formula; method; remark; energy of the substitutional C above the most stable state of C there [eV]; energy of the interstitial C above the most stable state of C there [eV]
lattice diffusion of C in Ru; rev-vdW-DF2; the same calculation in r2SCAN missed its lab check; 1.99; 0.00